Calculated properties

With rev-vdW-DF2, we obtain for CH$_{3}$C(O)CHC(CH$_{2}$)O(ads) on Rh(100) a shortest adsorbate-to-substrate C–Rh bond distance of 2.10 angstrom, a shortest adsorbate-to-substrate O–Rh bond distance of 2.08 angstrom, a maximum C–C bond distance in the adsorbate of 1.52 angstrom and a longest C–O bond in the adsorbed species of 1.38 angstrom.